First-principles data

Calculations on a surface Mo atom (bonded to 10 Mo, and to Si of the adsorbate; level with the adsorbate-free surface's top heavy atom; one of 2 alike) beside reacted SiCl4 (split into ClSi (on Mo) and 3 × Cl (on Mo)) on uncovered (110) face of molybdenum (at a coverage of 0.89/nm²) with RPBE ΔSCF on r2SCAN+rVV10 geometries (remark: its lab check passed, but had no case like this; other products may be lower) yield a core-level Mo 3d5/2 binding energy (from the Fermi level, calibrated to one measured line) of 227.54 eV and a core-level Mo 3d5/2 binding-energy shift (relative to the substrate's own line) of -0.36 eV. With optB88-vdW//r2SCAN+rVV10, we obtain for the reaction OH* + BuNH2 → C4H10N* + H2O (BuNH2 = butylamine) on amorphous HfO₂ with 6.7 OH/nm² (cell footprint 1.19 nm²) (remark: not checked against measurements; one patch of a glass that a learned potential made) a reaction energy (from the separated reactants to the adsorbed products) of -0.40 eV, a reaction energy (from the separated reactants to the separated products) of 0.47 eV and a desorption energy of the gaseous product of 0.86 eV. With r2SCAN+rVV10, we obtain for the reaction Ru(tmm)(CO)3 → Ru(tmm)(CO)2* + CO* (Ru(tmm)(CO)3 = tricarbonyl(trimethylenemethane)ruthenium) at a full inhibitor layer of benzaldehyde (bound by benzaldehyde → C7H5O* + ½ H2; 2.5 per nm²) on clean (0001) facet of Ru (cell footprint 1.57 nm²) (remark: not checked against measurements; from a constrained structure, not a true saddle; other bonds change too; the inhibitors move aside, over an unknown barrier; the top may be a constrained point on the way into the layer) a transition-state energy (relative to the separated reactants) of 1.72 eV and a shift of the transition-state energy by the inhibitor (inhibited less uninhibited surface, each at its best site) of 5.66 eV. With LC-ωPBE-D3(BJ)/SMD//B3LYP-D4, we obtain for the aqueous-phase hydrolysis of the Si-C linkage by H₃O⁺ in the Si(OH)₃-CH₃ cluster representing a low-κ organosilicate dielectric (explicit solvation by 3 extra waters, 1 molar etchant, dissociative channel) (remark: this method missed its lab check; no saddle was found, so a constrained structure stands in for it; probably too high, as the hydronium must stay beside the bond) a Gibbs energy of the second transition state relative to the separated reactants (Si-O forms, 25 °C) of 153.4 kJ/mol. With hybrid DFT (HSE06), we obtain for interstitial O in amorphous In-Ga-Zn oxide (In:Ga:Zn = 1:4:1) (at a site where it rests at charge 0 as a peroxide ion, with O bonded to Ga at 1.91 Å, Zn at 1.94 Å, and O bonded to Ga at 1.86 Å, In at 2.26 Å, Fermi level at the conduction band minimum, against ½O2) (remark: a learned potential made the glass; not checked against measurements, and a related check on crystals missed; a single hole may be bound too weakly; one site in one model) a formation energy (charge -1) of 0.29 eV. With BEEF-vdW on rev-vdW-DF2 geometries, we obtain for an ordered monolayer of the alkene C14H28 (Si-H* + R-CH=CH2 → Si-CH2CH2R*, R = dodecyl) on Si(100)-(2×1), with one H on each dimer atom (3.38 molecules per nm², 2 per cell) (remark: this kind of calculation missed its lab check; such changes were mostly too negative) a change in work function on coating (the step in the vacuum level, with no band bending) of -0.72 eV. With DFT (r2SCAN), we obtain for a Ga atom (neighbours O at 1.82, 1.87 and 1.89 Å; H at 1.58 Å; nearest metal Zn at 3.20 Å; 1.58 Å from the defect) at an O vacancy holding one H (charge -1; as H on metal; the missing O was bonded to 1 In, 1 Ga and 2 Zn; nearest metals In at 1.4 Å, In at 2.1 Å, In at 2.1 Å, Zn at 3.0 Å and Ga at 3.4 Å) in amorphous indium gallium zinc oxide with an atomic ratio of In:Ga:Zn = 4:2:3 (remark: not checked against measurements; a learned potential made the glass; metals trap two of the electrons, and in HSE06 such forms are almost never as stable as charge +1; without the cell's charged background, about 0.2 eV higher per unit of positive charge; with the core hole its sign may differ) an initial-state Ga 1s binding-energy shift (relative to its element's mean in the defect-free film) of 0.46 eV and an initial-state Ga 1s binding-energy shift (relative to the same atom without the defect) of -0.07 eV. With RPBE + defect scattering theory, we obtain for magnesium replacing aluminum in cubic rhodium aluminide (RhAl) (Pm-3m) (remark: not checked against measurements) a residual resistivity in the dilute limit of 0.713 μΩ cm per at.%. With r2SCAN+rVV10, we obtain for the reaction H2S(g) → S(surface) + H2(g) on initially bare NiAl(110), after adsorbing 8.7 S per nm² (0.92 nm² cell) (remark: this method missed its lab check; a rebuilt layer, which a real surface needn't reach) a mean reaction energy (from zero up to this coverage) of -1.43 eV. Calculations on Ti at the Σ11 (113)[1-10] symmetric tilt grain boundary in fcc Rh (substituting for Rh, 8.35 solute atoms per nm²) with PBEsol + Landauer transport (remark: the same calculation in r2SCAN missed its lab check on pure metals' clean boundaries; may not be converged) yield a specific resistance added to the clean boundary's of 0.452 fΩ m², a specific resistance of 0.653 fΩ m², a mean electron reflection probability of 60.5 % and a Landauer conductance per area of 0.9262 ×10¹⁵ S/m². With hybrid DFT (HSE06), we obtain for polar orthorhombic (Pca21) ZrO2 with N on 3.12% of the anion sites and F on 3.12% of the anion sites (stress-free, Zr32O60N2F2 cell, single domain, axis 1 the long one and 3 along the polarization as counted from fluorite) (remark: not checked against measurements) an elastic constant C44 of 87 GPa, an elastic constant C55 of 82 GPa and an elastic constant C66 of 117 GPa. Calculations on the etch step (*O)2SiF2 + HF(g) → (*O)SiF3 + *OH (HF breaking the Si-O back bond; once the site has reacted with 1 HF) on non-crystalline SiO₂ with free OH at an areal density of 1.4 nm⁻² (attack on the 1.60 Å bond of the Si with pre-reaction bonds to F (1.58, 1.58 Å) and O (1.59, 1.60 Å), in a cell of 1.45 nm²) with r2SCAN+rVV10 (remark: one patch of a glass that a learned potential made; one site of one small amorphous model; the surface is metastable, as it has a lower form; charges from the smooth valence density) yield a Bader charge of the reacting O atom at the transition state of -1.57 e, a Bader charge of the reacting Si atom at the transition state of 3.28 e, a Bader charge of the reacting F atom at the transition state of -0.79 e and a Bader charge of the reacting H atom at the transition state of 0.70 e.